Computed values

With HSE06 on r²SCAN geometries, we obtain for an O atom (bonded to 2 In and 1 Ga; 3.90 Å from the defect) at interstitial H (charge -1; as H on metal; nearest metals Zn at 1.7 Å, In at 1.9 Å, Zn at 3.0 Å, Ga at 3.3 Å and Ga at 3.5 Å) in InGaZnO$_4$ (amorphous, low density, 5.53 g/cm³) (remark: such values missed their lab check; a learned potential made the glass; usually not the lowest form at this charge) a ¹⁷O quadrupolar coupling constant C_Q of 5.34 MHz. Calculations on an O atom (bonded to 3 In at 2.08 to 2.14 Å) in a-In–Ga–Zn–O with cation ratio In:Ga:Zn = 5:1:3 (defect-free, quenched sample 4) with r²SCAN with semicore states (remark: such values missed their lab check; a learned potential made the glass; the sign means little, as η is near 1) yield a ¹⁷O quadrupolar coupling constant C_Q of -4.98 MHz. With HSE06 on r²SCAN geometries, we obtain for an O atom (bonded to 2 In and 1 Ga; 3.60 Å from the defect) at an O vacancy (charge 0; the missing O was bonded to 4 In; nearest metals In at 1.9 Å, In at 2.1 Å, In at 2.3 Å, In at 3.0 Å and Ga at 3.2 Å) in amorphous indium-gallium oxide (3:1 In:Ga) (remark: such values missed their lab check; a learned potential made the glass; it may ionize in a larger cell) a ¹⁷O quadrupolar coupling constant C_Q of 4.61 MHz. Calculations on an O atom (bonded to 3 In; to 2 In and 2 Zn without the defect; 2.15 Å from the defect) at an O vacancy (charge +2; the missing O was bonded to 2 In and 1 Zn; nearest metals In at 2.0 Å, In at 2.1 Å, Zn at 2.8 Å, Zn at 3.3 Å and Zn at 3.5 Å) in amorphous indium-zinc oxide (1:1 In:Zn) with r2SCAN (remark: such values missed their lab check; a learned potential made the glass) yield a ¹⁷O quadrupolar coupling constant C_Q of 6.15 MHz and an EFG asymmetry parameter η of 0.38. With HSE06 on r²SCAN geometries, we obtain for an O atom (bonded to 1 In, 2 Ga and 1 Zn; to 1 In and 2 Ga without the defect; 2.27 Å from the defect) at an O vacancy (charge +2; the missing O was bonded to 1 In, 1 Ga and 1 Zn; nearest metals Zn at 2.4 Å, In at 2.5 Å, Ga at 2.8 Å, Zn at 3.1 Å and Zn at 3.3 Å) in amorphous In-Ga-Zn oxide (In:Ga:Zn = 1:3:2) (remark: such values missed their lab check; a learned potential made the glass) a ¹⁷O quadrupolar coupling constant C_Q of -2.80 MHz. Calculations on an O atom (bonded to 2 In, 1 Ga and 1 Zn; 2.99 Å from the defect) at interstitial H (charge +1; as a hydroxyl; nearest metals Ga at 2.5 Å, Zn at 2.6 Å, In at 2.7 Å, Zn at 2.8 Å and In at 3.0 Å) in a-In–Ga–Zn–O with cation ratio In:Ga:Zn = 2:1:1 with r2SCAN (remark: such values missed their lab check; a learned potential made the glass; includes a lasting rearrangement of the glass) yield a ¹⁷O quadrupolar coupling constant C_Q of 2.36 MHz and an EFG asymmetry parameter η of 0.61. With r2SCAN, we obtain for an O atom (bonded to 4 Zn at 1.90 to 1.98 Å) in a-In–Ga–Zn–O with cation ratio In:Ga:Zn = 1:3:6 (defect-free, quenched sample 2) (remark: such values missed their lab check; a learned potential made the glass) a ¹⁷O quadrupolar coupling constant C_Q of 1.87 MHz and an EFG asymmetry parameter η of 0.80.